With PBEsol, we obtain for LaPdNiGe₂(100) in P4/nmm, No. 129 (6.3 Å thick film) an E_surf of 1.40 J m⁻².